Computed values

At the r2SCAN+rVV10 with HSE06 band edges level, the hexagonal WSe₂ (0001)/rhombohedral Al₂O₃ (0001) heterojunction shows a VBM of WSe₂ relative to Al₂O₃ of 2.31 eV and a CBM of WSe₂ relative to Al₂O₃ of -4.47 eV.

At the r2SCAN+rVV10 with HSE06 band edges level, the trigonal BaZnO₂ (101̄0)/cubic Si (111) heterojunction shows a VBM of BaZnO₂ relative to Si of -2.24 eV and a CBM of BaZnO₂ relative to Si of 0.626 eV.

At the r2SCAN+rVV10 with HSE06 band edges level, F-43m AlP(110) on R3m MoS2(0001) shows a VBM of AlP relative to MoS₂ of -0.601 eV and a CBM of AlP relative to MoS₂ of 0.253 eV.

At the r2SCAN+rVV10 with HSE06 band edges level, P63/mmc BN(0001) on I-42m Cu2CdSnTe4(001) shows a VBM of BN relative to Cu₂CdSnTe₄ of -1.72 eV and a CBM of BN relative to Cu₂CdSnTe₄ of 3.28 eV.

According to r2SCAN+rVV10 with HSE06 band edges, the rhombohedral Sr₂NBr (101̄4)/tetragonal Bi₂O₂Se (103) heterojunction has a VBM of Sr₂NBr relative to Bi₂O₂Se of -0.812 eV and a CBM of Sr₂NBr relative to Bi₂O₂Se of 1.12 eV.

At the r2SCAN+rVV10 with HSE06 band edges level, R-3m BaSiF6(10-10) on I41/a AgTcO4(112) shows a VBM of BaSiF₆ relative to AgTcO₄ of -2.52 eV and a CBM of BaSiF₆ relative to AgTcO₄ of 5.28 eV.

At the r2SCAN+rVV10 with HSE06 band edges level, the ferroelectric orthorhombic HfO₂ (110)/cubic Rb₂SnCl₆ (110) heterojunction, fit 2 shows a VBM of HfO₂ relative to Rb₂SnCl₆ of 1.10 eV and a CBM of HfO₂ relative to Rb₂SnCl₆ of 3.37 eV.

According to r2SCAN+rVV10 with HSE06 band edges, the monoclinic HgCdO₂ (100)/monoclinic Y₂SiO₅ (101̄) heterojunction has a VBM of HgCdO₂ relative to Y₂SiO₅ of 0.705 eV and a CBM of HgCdO₂ relative to Y₂SiO₅ of -4.00 eV.

At the r2SCAN+rVV10 with HSE06 band edges level, the tetragonal Li₂CN₂ (101)/TiO₂ (101) (P4₂/mnm) heterojunction shows a VBM of Li₂CN₂ relative to TiO₂ of 0.711 eV and a CBM of Li₂CN₂ relative to TiO₂ of 2.25 eV.

At the r2SCAN+rVV10 with HSE06 band edges level, the rhombohedral RbHoSe₂ (0001)/tetragonal HfO₂ (001) heterojunction, fit 2 (remark: 4f levels left out) shows a VBM of RbHoSe₂ relative to HfO₂ of 5.47 eV and a CBM of RbHoSe₂ relative to HfO₂ of 1.73 eV.

At the r2SCAN+rVV10 with HSE06 band edges level, the B1 KI (110)/C-type Lu₂O₃ (110) heterojunction shows a VBM of KI relative to Lu₂O₃ of 0.0843 eV and a CBM of KI relative to Lu₂O₃ of -0.921 eV.

According to r2SCAN+rVV10 with HSE06 band edges, the trigonal ZrS₂ (0001)/trigonal La₂O₂S (0001) heterojunction, fit 2 has a VBM of ZrS₂ relative to La₂O₂S of -0.656 eV and a CBM of ZrS₂ relative to La₂O₂S of -3.07 eV.